Calculated properties

## CaAuZn2P2 (space group P63/mmc)
r2SCAN+rVV10 results
calculated density: 6.25 g/cm3
cohesive energy: 3.37 eV/atom
electronic density of states at the Fermi level N(E$_{F}$): 0.112 per eV per atom

## LaHg2Zn2 (space group I4/mmm)
PBEsol results
total magnetic moment per atom: 0.0 μ_B/atom

## cubic sodium tungsten oxide NaWO$_{3}$ (space group Im-3, No. 204)
r2SCAN results
intrinsic resistivity at 300 K: 8 micro-ohm cm

## L-antimony(III) oxide fluoride
r2SCAN+D3 results
formation energy from the elements: -1.9 eV/atom